Calculated properties

HfTaGeO6 (Imm2), at 10 GPa / PET-OMat-S (machine-learned potential) / average volume per atom 10.1 Å³/atom
Al2NAs (No. 156) / r²SCAN+SOC (remark: doubtful: it includes the strain energy of another functional's geometry) / formation enthalpy -0.44 eV/atom